amorphous gallium-zinc oxide (2:1 Ga:Zn), Zn atom (neighbours O at 1.87, 1.95, 1.97 and 2.04 Å; nearest metal Ga at 2.95 Å; 4.42 Å from the defect) at an O vacancy holding one H (charge 0; as H on metal; the missing O was bonded to 3 Ga; nearest metals Ga at 1.7 Å, Ga at 2.0 Å, Ga at 2.0 Å, Zn at 3.5 Å and Ga at 3.5 Å) | DFT (r2SCAN) (remark: not checked against measurements; a learned potential made the glass; the isotropic part lacks core polarization; this form is never the stable one in HSE06) | ⁶⁷Zn isotropic hyperfine parameter A_iso: 19.1 MHz | ⁶⁷Zn hyperfine principal value (smallest in magnitude): 18.1 MHz | zinc-67 principal hyperfine parameter A of intermediate magnitude: 18.6 MHz | ⁶⁷Zn hyperfine coupling Azz (largest-magnitude principal value): 20.7 MHz
amorphous In-Ga-Zn-O (In:Ga:Zn = 1:3:6), Zn atom (neighbours O at 1.88, 1.88 and 1.90 Å; nearest metal Zn at 2.80 Å; 1.69 Å from the defect) at an O vacancy with one H 4.0 Å away (charge 0; as H on metal; the missing O was bonded to 1 Ga and 3 Zn; the metals nearest to the vacant site are Zn at 1.6 Å, Zn at 1.7 Å, Zn at 1.8 Å, Zn at 3.5 Å and Zn at 3.5 Å) | DFT (r2SCAN) (remark: not checked against measurements; a learned potential made the glass; the isotropic part lacks core polarization; this form is never the stable one in HSE06) | ⁶⁷Zn isotropic hyperfine parameter A_iso: -12.4 MHz | ⁶⁷Zn hyperfine principal value (smallest in magnitude): -5.9 MHz | zinc-67 principal hyperfine parameter A of intermediate magnitude: -14.3 MHz | ⁶⁷Zn hyperfine coupling Azz (largest-magnitude principal value): -17.1 MHz